DFT results

Q: What does rev-vdW-DF2 give for the band of the Hf-Cl stretch of Cl bonded to Hf (the higher in wavenumber of 2 such; one mode per cell) at the reacting site after the step Ge-O-H* + HfCl4 → Ge-O-HfCl3* + HCl (earlier: GeCl4 binds at O-H and loses Cl as HCl, then H2O replaces the grafted group's Cl with OH, releasing HCl (three times)) on α-cristobalite SiO2(101) with 4.9 single silanols per nm² (1.6 nm² cell) (remark: such values missed their lab check in r2SCAN+rVV10; the product may have lower forms; less sure, as it couples to atoms that were held)?
A: The harmonic wavenumber is 387 cm-1.